DFT results

| crystal | symmetry | system | functional | electron effective mass [m₀] |
|---|---|---|---|---|
| BeCdHgSe<sub>3</sub> | P3m1, No. 156 | +1% (0001) biaxial strain | MVS | 0.16 |